[WC] strontium nickel phosphide SrNiP6 (C2/m): formation energy per atom = -0.40 eV/atom
[PBEsol] Na2TeF6 (P-31m), P-31m order with 67% unlike pairs: mean atomic volume = 14.6 Å^3/atom
[rVV10+U] LaMnSbO6 (P312): lowest optical-branch frequency at the BZ center (negative for an imaginary mode) = 124.1 cm-1
[LDA] YScCSe (P63mc): formation energy per atom = -1.24 eV/atom